{"compound": "monoclinic ZrO2", "space_group": "P21/c", "system": "pair made of lanthanum substituting for zirconium and hydrogen in an interstitial position (La_Zr–H_i), charge +1, spin 1/2, about C1 symmetry, nucleus: Zr with 7 O at 2.03 to 2.32 Å, 3.95 Å from the atom with the most spin", "method": "PBEsol on HSE06 geometries", "remark": "a lower, rearranged state exists", "e²qQ/h (⁹¹Zr) [MHz]": 23.7, "spin-up minus spin-down electron count in the atom's Voronoi cell [electrons]": 0.007}